DFT-r2SCAN run on NbIr3 (space group P6_3/mmc, hexagonal) finished: states at the Fermi level per eV per atom of its element (Nb 4d) = 0.15, states at the Fermi level per eV per atom of its element (Ir 5d) = 0.36
DFT-r2SCAN run on Y2W4Zn3C3 (space group C2/c, monoclinic) finished: states at Fermi level with spin-orbit coupling = 0.46 per eV per atom, cohesive energy with spin-orbit coupling = 5.73 eV/atom
DFT-r2SCAN run on La6RhGe2S14 (space group P1) finished: energy above hull = 1 meV/atom, cohesive energy = 5.23 eV/atom, density = 4.69 g/cm³
DFT-r2SCAN run on Sc4GaPSe2 (space group P2/m) finished: mean interband ε2 from 800 to 2500 nm = 22
DFT-r2SCAN run on Pr2Ta2O7Cl2 (space group C2/m, monoclinic) finished: electron mass (along b) = 1.3 m_e, electron mass (at 10° from c) = 12 m_e, electron mass (at 10° from the normal to the bc plane) = 15 m_e
DFT-r2SCAN run on SrAg(SO4)2 (space group P-1) finished: field gradient Vzz (Ag) = -14.3 ×10²¹ V/m², field gradient's asymmetry (Ag) = 0.27, field gradient Vzz (Sr) = -3.13 ×10²¹ V/m², field gradient's asymmetry (Sr) = 0.33, quadrupole coupling size (Sr) = 23.1 MHz, highest NQR line (Sr) = 3.81 MHz
DFT-r2SCAN run on BaPd4As6 (space group C2/c, monoclinic) finished: electrons per atom (filled shells, Ba 5p) = 6.0, band centre from the Fermi level (filled shells, Ba 5p) = -13.75 eV, electrons per atom (filled shells, Pd 4d) = 9.1, band centre from the Fermi level (filled shells, Pd 4d) = -3.62 eV, electrons per atom (filled shells, As 4s) = 1.7, band centre from the Fermi level (filled shells, As 4s) = -11.13 eV
DFT-r2SCAN run on Y3Os8B6 (space group Fmmm, orthorhombic) finished: colour CIELAB (L*) = 77, colour CIELAB (a*) = 4, colour CIELAB (b*) = 10, colour CIELAB (C*) = 11
DFT-r2SCAN run on Zr3NiPt2ZnAl2 (space group Amm2) finished: absorption of a small sphere in water (400 to 700 nm) = 14 μm²/μm³, absorption of a small sphere in water (700 to 1350 nm) = 4.0 μm²/μm³
r²SCAN+rVV10 shifted to the HSE06 gap run on Ca(NH3)2Cl2 (space group Imma, orthorhombic) finished: refractive index at long wavelengths = 1.58, electronic permittivity = 2.51, refractive index at 589 nm = 1.60, birefringence at long wavelengths = 0.044, birefringence at 589 nm = 0.046, Abbe number = 52
r²SCAN+rVV10 shifted to the HSE06 gap run on C17H18O3 (space group P-1, triclinic) finished: refractive index at long wavelengths = 1.74, electronic permittivity = 3.02, refractive index at 589 nm = 1.78, birefringence at long wavelengths = 0.295, birefringence at 589 nm = 0.347, Abbe number = 22
DFT-r2SCAN run on CaPdNpSe3 (space group P2_1/m, monoclinic) finished: plasma frequency = 1.48 eV, rms Fermi velocity = 3.04 ×10⁵ m/s, resistivity times mean free path = 86.8 ×10⁻¹⁶ Ω m², lowest plasma frequency = 0.30 eV, highest plasma frequency = 2.48 eV, resistivity times mean free path along best axis = 33.5 ×10⁻¹⁶ Ω m²
r²SCAN+U run on MgCr2Sb2(PO4)4 (space group P-1) finished: gap slope with pressure = -41.5 meV/GPa, calculated gap slope with log volume = 2.19 eV, calculated least direct gap slope with log volume = 2.05 eV, log moment slope with log volume = 0.04, hydrostatic bulk modulus = 52.8 GPa
DFT-r2SCAN run on C6H20N2O9Pt (space group P-1, triclinic) finished: r2SCAN gap without the coupling = 3.25 eV
r²SCAN+U+rVV10 run on In3CrCl6 (space group R-3c, rhombohedral) finished: formation energy = -1.11 eV/atom
DFT-r2SCAN run on Rh5CuZn4 (space group P4/mmm, tetragonal) finished: permittivity at 633 nm (ε1) = -2.5, permittivity at 633 nm (ε2) = 12
r²SCAN+rVV10 run on C6H9ClCuN2O4 (space group P-1, triclinic) finished: field gradient Vzz (Cu) = -11.3 ×10²¹ V/m², field gradient's asymmetry (Cu) = 0.18, quadrupole coupling size (Cu) = 60.3 MHz, highest NQR line (Cu) = 30.3 MHz, field gradient Vzz (Cl) = 12.1 ×10²¹ V/m², field gradient's asymmetry (Cl) = 0.62
r²SCAN+rVV10 run on MgSeO3·6H2O (space group R3, rhombohedral) finished: electron mass (in the ab plane) = 4.2 m_e, electron mass (along c) = 1.7 m_e
DFT-r2SCAN run on MgVO(AsO4) (space group P2_12_12_1, orthorhombic) finished: electrons per atom (filled shells, V 3d) = 3.2, band centre from the valence band top (filled shells, V 3d) = -2.50 eV, electrons per atom (filled shells, As 4s) = 0.5, band centre from the valence band top (filled shells, As 4s) = -11.41 eV, electrons per atom (filled shells, As 4p) = 1.2, band centre from the valence band top (filled shells, As 4p) = -7.79 eV
r²SCAN+U run on Ca2NiAsO6 (space group P2_1/m, monoclinic) finished: electron effective mass = 3.80 m_e
DFT-r2SCAN run on CsTlZnF6 (space group Imma) finished: electron mass (along b) = 0.67 m_e, electron mass (along a) = 0.71 m_e, electron mass (along c) = 0.82 m_e
DFT-r2SCAN run on Ca2NbPt3Ge4 (space group P-4m2, tetragonal) finished: absorption of a small sphere in water (400 to 700 nm) = 20 μm²/μm³, absorption of a small sphere in water (700 to 1350 nm) = 5.6 μm²/μm³
DFT-r2SCAN run on Sc2RuPdC (space group P4/mmm) finished: field gradient Vzz (Sc) = -7.32 ×10²¹ V/m², field gradient's asymmetry (Sc) = 0.59, quadrupole coupling size (Sc) = 38.9 MHz, highest NQR line (Sc) = 8.04 MHz, field gradient Vzz (Ru) = -24.2 ×10²¹ V/m², field gradient's asymmetry (Ru) = 0.00
r²SCAN+rVV10 run on C8H4KNO2 (space group P21/c) finished: quadrupole coupling size (N) = 2.58 MHz, highest NQR line (N) = 2.44 MHz